Computed values

According to r²SCAN ΔSCF on r²SCAN+rVV10 geometries, a surface Hf atom (bonded to 5 O and N, and to O of the adsorbate; 1.1 Å below the adsorbate-free surface's top heavy atom) beside intact adsorbed O3 on aminated monoclinic HfO₂(001) slab with 3.8 NH₂ and 3.8 OH per nm², both in bridge sites (at a coverage of 0.95/nm²) (remark: its lab check passed, but had no case like this; the surface is metastable, as it has a lower form; its calibration, in a metal, may not carry over; at best metastable, as a reacted form is lower; a bond of the surface opens; less sure for a transition metal in a compound) has a Hf 4f7/2 binding energy (referenced to the vacuum level of the adsorbate-free surface, calibrated to one measured line) of 20.56 eV.